Calculations on AsCa4Li4Sb3 in Pmn21 with r2SCAN+rVV10 yield a volume of 23.3 Å³/atom.
With r2SCAN+rVV10, we obtain for B2S4W in P-6m2 a computed band gap of 1.91 eV.
Calculations on Bi3IO2S2 in I4mm with r2SCAN+D4 yield a formation energy of -0.89 eV/atom.
Calculations on InPb3Te4 in Pm-3m with r²SCAN yield a shear modulus of 22 GPa and a Young's modulus of 55 GPa.
Calculations on P6Pt2Si in P21/c with r²SCAN yield a density of 7.09 g/cm³, an energy above competing phases of 25 meV/atom and a cohesive energy of 4.59 eV/atom.
With r²SCAN, we obtain for a NiAs-type PV(10-11) slab a work function of 4.09 eV.
With r²SCAN, we obtain for Gd2IrO6 in P212121 a shear modulus of 59 GPa and a Young's modulus of 155 GPa.
Calculations on a Nb5Os2W(10-11) slab in R-3m with r²SCAN yield a surface energy of 3.15 J/m2.